Task: estimate the rev-vdW-DF2 result for the band of the Hf-O stretch of OH bonded to Hf (mixed with the Hf-O stretch of O bonded to Hf and Si; the lower in wavenumber of 2 such; one mode per cell) at the reacting site after the step Hf-O-H* + SiH(NMe2)3 → Hf-O-SiH(NMe2)2* + HNMe2 (earlier: HfCl4 binds at O-H and loses Cl as HCl, then H2O replaces the grafted group's Cl with OH, releasing HCl (three times)) on α-cristobalite SiO2(101) with 4.9 single silanols per nm² (1.6 nm² cell) (remark: such values missed their lab check in r2SCAN+rVV10; the product may have lower forms; less sure, as it couples to atoms that were held).
Answer: harmonic vibrational frequency 501 cm^-1